Simulation summary

When ZrNb7 [P2/m, No. 10] ((100) plane strained biaxially by -1.5%) is calculated with GFN1-xTB (tight binding) (remark: doubtful: it relaxed to a cell whose proportions differ from the given one's by over 8%), the V/N is 20.3 Å^3/atom.
When Li2Ca2Mg2O5 [P-3m1] is calculated with PBE+D3(BJ), the V/N is 10.5 Å^3/atom.
We ran PET-OMat-S (machine-learned potential) on TaZn2 [Fd-3m, No. 227] (under uniaxial strain of +1% in the [111] direction) and found that its V/N is 15.0 Å^3/atom.
We ran DFT (PBEsol) on NbNO5 [P4/nmm, No. 129] and found that its B0 is 154 GPa.
When TaNb4N5 [Cm] (-1% uniaxial strain along [001]) is calculated with r2SCAN meta-GGA, the near-Fermi-level density of states (DOS, window half-width ≈ 0.2 eV) is 0.070 states/eV per atom, the E_strain is 2.280 meV atom⁻¹ and the uniaxial stress σ (positive in tension) is -6.502 GPa.
When Na3In [I4/mmm, No. 139] is calculated with r2SCAN meta-GGA, the near-Fermi-level density of states (DOS, window half-width ≈ 0.2 eV) is 0.516 states/eV per atom and the average electron speed at the Fermi level is 6.040 10⁵ m/s.
We ran DFT-LDA on a free-standing 2D crystal of W2MoSe6 (fixed W2MoS6 cell) and found that its calculated lowest direct band-gap energy E_dir is 1.708 eV.
We ran DFT-LDA on CsBiO3 [Pm-3m, No. 221] (fixed RbBiO3 cell) and found that its B0 is 120 GPa.
We ran vdW-DF-cx on ordered In0.4Ga0.6Sb [I-4m2, No. 119] ((001) plane strained biaxially by +1.6%) (remark: doubtful) and found that its E_strain is 3.130 meV atom⁻¹.
When W3SnSe8 [Pmm2, No. 25] is calculated with r2SCAN meta-GGA, the near-Fermi-level density of states (DOS, window half-width ≈ 0.4 eV) is 0.218 states/eV per atom.
When Ca2ZrPbO6 [P4/mmm, No. 123] is calculated with DFT (PBE), the calculated lowest direct band-gap energy E_dir is 2.230 eV.
We ran PET-OMat-S (machine-learned potential) on Al2GaP3 [Cc] and found that its ΔEf is -0.56 eV/atom.